DFT results

crystal & case & theory & remark & result \\
\hline
SiO$_{2}$/Si(111) interface with a nearby oxygen vacancy & layer: amorphous SiO$_{2}$, distance from interface 2: 2.5 Å, bonded atoms: 2 Si & TASK & one site in one model; a metastable level in HSE06; a lower state of another sort isn't counted; the same calculation in HSE06 missed its lab check & (+2/+1) charge transition level above the Si VBM 0.25 eV \\
O vacancy near the interface of HfO$_{2}$/SiO$_{2}$ on the Si(110) substrate & site bound to 2 Si in amorphous SiO$_{2}$, 2.5 Å from interface 1, where SiO$_{2}$ meets the upper (110) face of silicon & hybrid DFT (HSE06) & one site in one model; one charge is only metastable; not converged with the cell's size; this method missed its lab check & (+2/+1) charge transition level above the Si VBM 1.33 eV; (+2/+1) charge transition level below the CBM of Si -0.20 eV; Fermi level above the amorphous SiO$_{2}$ VBM at which charge states +2 and +1 have equal formation energy 4.95 eV; E$_{CBM}$(a-SiO$_{2}$) − ε(+2/+1) 2.52 eV; Fermi level above the amorphous HfO$_{2}$ VBM at which charge states +2 and +1 have equal formation energy 4.18 eV; E$_{CBM}$(a-HfO$_{2}$) − ε(+2/+1) 1.38 eV \\
Si4O5N2 on Si(001) & Si dangling bond (backed by three Si, a model of the Pb1 centre) with added O near the interface, 1.1 Å into the Si from interface 2 & hybrid DFT (HSE06) & one site in one model; a metastable level; a lower structure may be missing; the passivant also bonds to other atoms; a nearby site is lower; a lower state of another sort isn't counted; includes a wider rearrangement of the stack; this method missed its lab check & (+1/0) charge transition level above the Si VBM 0.18 eV \\
Si$_{3}$N$_{4}$/Si(001) interface with a nearby nitrogen vacancy & distance from interface 1 into the Si: 0.1 Å & hybrid DFT (HSE06) & one site in one model; this method missed its lab check & (+1/0) charge transition level above the Si VBM 0.36 eV; (0/-1) charge transition level above the Si VBM 0.80 eV \\